First-principles data

| crystal | symmetry | theory | result |
|---|---|---|---|
| bismuthinite (bismuth trisulfide) | - | r2SCAN+D3(BJ) | lowest optical phonon at the zone centre (negative if imaginary) 18.83 cm⁻¹ |
| LiZrPdAl | F-43m | PET-OMAD-S (machine-learned potential) | shear modulus (Hill average) 52.82 GPa; Young's modulus (Hill average) 137.2 GPa; elastic constant C11 155.5 GPa; elastic constant C12 92.28 GPa; elastic constant C44 74.52 GPa; Poisson's ratio (Hill average) 0.298 |